Simulation summary

With r2SCAN+rVV10, we obtain for a gain peak (mostly the O-H stretch of OH bonded to Si) in the infrared difference spectrum (after less before, reacting groups only, field normal to the surface, 20 cm-1 line width) of the step O-SiMe3* + MoO2Cl2 → O-MoO2Cl* + SiMe3Cl (earlier: SiMe3(NMe2) binds at O-H and loses NMe2 as HNMe2) on α-cristobalite SiO2(101) with 4.9 single silanols per nm² (1.6 nm² cell) (remark: such values missed their lab check in r2SCAN+rVV10; the product may have lower forms) a harmonic frequency of 3835 cm⁻¹.